Calculated properties

Calculations on the band of the bend of SiH bonded to three Si (2 modes per cell) at the reacting site before the step N-H* + SiMe3(NMe2) → N-SiMe3* + HNMe2 on 2×1-reconstructed (100) face of silicon with each row consisting of identically oriented NH<sub>2</sub>–Si–Si–H dimers (1.2 nm² surface cell) with r²SCAN+rVV10 yield a harmonic wavenumber (intensity-weighted mean) of 620 cm-1 and a harmonic wavenumber with D in place of H of 459 cm-1.
Calculations on a gain peak (mostly the symmetric C-H stretch of CH2 bonded to two C) in the infrared difference spectrum (after less before, reacting groups only, field normal to the surface, 20 cm-1 line width) of the step O-H* + Ru(EtCp)(dmpd) → O-Ru(EtCp)* + Hdmpd (dmpd = 2,4-dimethylpentadienyl) on α-cristobalite SiO<sub>2</sub>(101) surface with 4.9 single silanol groups per nm² (1.6 nm² surface cell) with r²SCAN+rVV10 (remark: such values missed their lab check in r2SCAN+rVV10; the product may have lower forms) yield a harmonic wavenumber of 2983 cm-1.